According to r2SCAN, from the optical spectrum, Cu3AsS4 in P-43m has a plasma energy of the free electrons of 2.20 eV.
According to r2SCAN+rVV10, from the optical spectrum, K3Au2C6 in P-3m1 has a plasma energy of the free electrons of 2.92 eV.
According to r2SCAN+rVV10, from the optical spectrum, Lu<sub>2</sub>Li<sub>3</sub>Te<sub>4</sub> in R-3m has a plasma energy of the free electrons of 2.87 eV.
At the r2SCAN, from the optical spectrum level, Pt<sub>3</sub>Sc<sub>4</sub> in P4/mmm shows a plasma energy of the free electrons of 4.30 eV.